Simulation summary

aqueous equilibrium C4H15N3²⁺ ⇌ C4H14N3⁺ + H⁺, ligand, in any protonation state: diethylenetriamine | r2SCAN-D4/SMD//B3LYP-D4 with 12 explicit outer waters (remark: the method's mean absolute error on like measurements is 2.0 log units) | pKa (25 °C): 6.7
the reaction Ru(CH2CHCHCH2)(CO)3* → Ru(CH2CHCHCH)(CO)3* + H* on Ru(0001) | harmonic transition-state theory on RPBE//rev-vdW-DF2 | lg(k_fwd/s⁻¹) at 200 °C: 10.8 | lg(k_fwd/s⁻¹) at 300 °C: 11.3 | lg(k_fwd/s⁻¹) at 400 °C: 11.6 | log10 kb (s⁻¹ per site, unit coverages) at 300 °C: 7.7 | log10 of the reactive sticking coefficient at 300 °C: 0.0
silicon(IV) oxide (SiO2) in P3_121, low-quartz structure, stretched by the same strain along both in-plane axes of (0001), thickness free to change | PBEsol (remark: past the first instability in r2SCAN) | true stress averaged over the two in-plane directions at ε_biax = 34%: 47.4 GPa | true stress averaged over the two in-plane directions at ε_biax = 36%: 50.0 GPa | true stress averaged over the two in-plane directions at ε_biax = 38%: 52.2 GPa | true stress averaged over the two in-plane directions at ε_biax = 39%: 52.3 GPa
low-density a-InGaZnO4 model with ρ = 4.75 g·cm⁻³, 13 O atoms (those within 4 Å of the defect) at interstitial H (charge -1; as H on metal; nearest metals Ga at 1.6 Å, In at 2.6 Å, Zn at 2.7 Å, In at 3.4 Å and Ga at 3.6 Å) | r2SCAN (remark: not checked against measurements; a learned potential made the glass; usually not the lowest form at this charge; without the cell's charged background, about 0.2 eV higher per unit of positive charge) | average defect-induced change in the initial-state O 1s binding energy of the same atoms: -0.17 eV
gaseous WClBr3, name: tribromochlorotungsten | ωB97M-V without VV10//ωB97X-D3(BJ) (remark: not checked against measurements) | orientationally averaged static electronic polarizability: 18.9 Å^3
H interstitial in amorphous In-Ga-Zn-O (In:Ga:Zn = 2:3:1), q = +1, O–H group with O–In = 2.18, 2.35, 2.36 Å and H···O = 2.1 Å to the next O | r2SCAN (remark: a learned potential made the glass; this method's wavenumbers just missed their lab check) | harmonic ν(O-H): 3586 1/cm | r(O–H): 0.974 angstrom | net charge on H by Bader partitioning: 0.59 e
bare Si(001)-2×1, band of the Si-H stretch of SiH2 bonded to Ge and Si (one mode per cell) at the reacting site after the step Si2H6(g) → Si2H5* + H* (at the two atoms of one dimer (bare Si and bare Ge)), lateral cell size 2.4 nm² | PBEsol (remark: not checked against measurements; the product may have lower forms; rough, from few k-points) | IR intensity per cell summed over both in-plane directions: 63 km/mol
bare W(110) slab, reaction [C4H7O]* + Hf(NMe2)4 → NMe2* + [C4H7O]Hf(NMe2)3* (Hf(NMe2)4 = tetrakis(dimethylamido)hafnium) at a full inhibitor layer of butanal (bound by butanal → C4H7O* + ½ H2; 4.0 per nm²), less one molecule per cell,, lateral cell area: 1.48 nm² | r2SCAN+rVV10 (remark: not checked against measurements) | TS energy relative to separated reactants: 0.26 eV | reaction barrier from the adsorbed state: 1.44 eV | reaction energy to the adsorbed products, relative to the separated reactants: -0.83 eV